the gas-phase protolysis TiCl4 + (CH3)3CNH2 → Ti((CH3)3CNH)Cl3 + HCl by r2SCAN-D4//ωB97X-D3(BJ) (remark: the same calculation in ωB97M-V missed its lab check on activation energies) → activation enthalpy at 298 K (from separated reactants, singlet path) 43.0 kJ/mol
α-cristobalite SiO2(101) surface with 4.9 single silanol groups per nm², Hf atom (in C10H26HfN3; bonded to 3 N, and to 2 O of the surface) of the adsorbed product of the step O-Hf(NEt2)3* → O-Hf(NHEt)(NEt2)2* + CH2=CH2 (earlier: Hf(NEt2)4 binds at O-H and loses NEt2 as HNEt2), coverage 0.61 × 10¹⁴ cm⁻² by HSE06 ΔSCF on r2SCAN+rVV10 geometries (remark: not checked against measurements; the product may have lower forms; less sure for a transition metal in a compound) → core-level Hf 4f7/2 binding-energy shift (relative to Hf bonded to 4 N in gaseous Hf(NEt2)4) 0.88 eV
amorphous InGaZnO4 (cooled at 270 K/ps), O atom (bonded to 1 Ga and 2 Zn; 2.02 Å from the defect) at interstitial H (charge +1; as a hydroxyl; nearest metals Zn at 2.6 Å, Ga at 2.7 Å, In at 2.7 Å, Zn at 2.7 Å and Zn at 2.8 Å) by LAK on r2SCAN geometries (remark: such values missed their lab check; a learned potential made the glass) → quadrupole coupling C_Q of ¹⁷O 4.33 MHz
amorphous SiBCN (hydrogen content 8 at.%, cell composition Si28B24N54C8H10), reaction B-N + H2O → B-OH + H-N of one molecule with one B-N bond, scission of a representative 1.51 Å B–N bond, attacked B attached to 2 N and 1 C, leaving-group N to 1 B and 2 Si at 124° and 140° relative to the scissile bond by r2SCAN on r2SCAN+rVV10 geometries (remark: the same calculation in r2SCAN+rVV10 missed its lab check on reaction energies; the glass is a bond-switching model; this glass's gap and easiest reactions may be those of defects) → reaction energy (from the free gas and the empty glass, negative if favourable) -0.38 eV
first reaction intermediate formed when the HF2⁻ ion cleaves the Si-Ge bond of Si(GeH3)2F-GeH3 (a model cluster for SiGe) in aqueous solution, 3 further explicit waters, etchant at 1 mol/L, associative path; at this point: adduct by ωB97M-V/SMD//B3LYP-D4 → Si-Ge Wiberg bond order (bond to the leaving group) 0.95, intrinsic atomic orbital charge on the central Si 0.74 e, intrinsic atomic orbital charge on the leaving Ge 0.20 e
gas-phase reaction SnF4(OMe2) → SnF4 + Me2O by a collision-limit estimate on ωB97M(2)//PBE0-D3(BJ) (remark: not checked against measurements) → log10 of an upper bound on the high-pressure rate constant in s⁻¹ (200 °C) 8.0, log10 of an upper bound on the high-pressure rate constant in s⁻¹ (300 °C) 9.6, log10 of an upper bound on the high-pressure rate constant in s⁻¹ (400 °C) 10.8
C guest atom in an interstitial hole of the asymmetric 70° (10 -6 -4 1)/(8 -6 -2 -9) grain boundary of A3 (hcp) Ru, site at rank 39 of 94 in descending stability according to a machine-learned interatomic potential, solute atoms per area 0.99 nm⁻² by RPBE (remark: not checked against measurements) → segregation energy from its most stable site in bulk Ru (negative if bound) -0.70 eV
solid W(dmamp)2(NtBu)2, crystalline molecular solid, P-1 symmetry, primitive-cell Z = 2 by rev-vdW-DF2 (remark: this method missed its lab check on differences between like compounds; melting and decomposition are ignored; this method overstates metal-organics' vapor pressures, on average over tenfold; this functional's sublimation energies depend on the pseudopotentials) → log10 of the vapor pressure in Pa (25 °C) -4.2, log10 of the vapor pressure in Pa (100 °C) 0.3, log10 of the vapor pressure in Pa (150 °C) 2.4, log10 of the vapor pressure in Pa (200 °C) 4.0, sublimation temperature at a vapor pressure of 1 Torr 416 K
H3O⁺-assisted hydrolysis of Si(OH)3–NHBH2 (a cluster mimicking SiBN) at the Si–N bond in water, plus 3 explicit H2O, etchant conc. 1 M, proceeding associatively by PBE0-D3(BJ)/SMD//B3LYP-D4 (remark: this method missed its lab check; probably too high, as the hydronium must stay beside the bond; ωB97M-V's Si-N barriers are far below those from measured etch rates) → Gibbs energy barrier at 25 °C (largest rise from the reactants or any minimum reached first) 95.5 kJ/mol, log10 of the Eyring rate per bond in s⁻¹ (25 °C, 1 mol/L of etchant) -3.9
gas-phase reaction WMe6 + NH3 → WMe5(NH2) + CH4 by ωB97M(2)//PBE0-D3(BJ) (remark: not checked against measurements) → reaction enthalpy at 298 K -92.9 kJ/mol
the aqueous equilibrium [Ni(SO4)(H2O)5] + SO4²⁻ ⇌ [Ni(SO4)2(H2O)4]²⁻ + H2O, ligand, in any protonation state: sulfate by LC-ωPBE-D3(BJ)/SMD//B3LYP-D4 with no outer waters (remark: the same calculation in ωB97M-V/SMD missed its lab check; the method's mean absolute error on like measurements is 8.8 log units) → log10 of the binding constant at 25 °C 7.2
amorphous Si3N4 with surface densities of 4.3 NH2 and 4.3 NH per nm², full inhibitor layer of 1,2-ethanedithiol (bound by ethanedithiol + NH2* → C2H5S2* + NH3), 1.16 nm² supercell, coverage of 3.4 molecules/nm² by HSE06-D3(BJ)//r2SCAN+rVV10 (remark: r2SCAN+rVV10 missed its lab check on layers' densities and losses; one patch of a glass that a learned potential made; the slab has a lower form; this layer may not form) → mean reaction energy per molecule -0.48 eV, reaction energy of putting back the most weakly held molecule -0.50 eV